Crystal; Space group; Method; Result
TiAsO3; C2; r2SCAN+U+rVV10; "theoretical density 4.21 g/cm3; energy relative to the most stable decomposition products 70 meV/atom; N(E_F) 0.03 per eV per atom"
PtRh2Se5; P-1; r2SCAN+rVV10; "theoretical density 8.50 g/cm3; energy relative to the most stable decomposition products 24 meV/atom; E_coh 4.38 eV atom⁻¹; N(E_F) 0.17 per eV per atom"
Mo9Si; P-1; r2SCAN meta-GGA; "theoretical density 9.69 g/cm3; energy relative to the most stable decomposition products 78 meV/atom; E_coh 5.59 eV atom⁻¹; N(E_F) 0.50 per eV per atom"
Y2MgAl4TiO12; Pm; r2SCAN meta-GGA; "theoretical density 4.78 g/cm3; energy relative to the most stable decomposition products 96 meV/atom; E_coh 6.53 eV atom⁻¹"
Pd2HfO5; P2/m; r2SCAN meta-GGA; "theoretical density 8.26 g/cm3; energy relative to the most stable decomposition products 60 meV/atom; E_coh 5.28 eV atom⁻¹; N(E_F) 0.11 per eV per atom"
Cu2ZnGe2; Cmmm; r2SCAN meta-GGA; "theoretical density 6.86 g/cm3; energy relative to the most stable decomposition products 171 meV/atom; E_coh 3.28 eV atom⁻¹; N(E_F) 0.23 per eV per atom"
Y2Cu2MgS5; Cmcm; r2SCAN+rVV10; "theoretical density 3.98 g/cm3; energy relative to the most stable decomposition products 45 meV/atom; E_coh 5.01 eV atom⁻¹"
CuAl2B2; P4/mbm; DFT (PBEsol); "theoretical density 4.55 g/cm3; energy relative to the most stable decomposition products 209 meV/atom; N(E_F) 0.21 per eV per atom"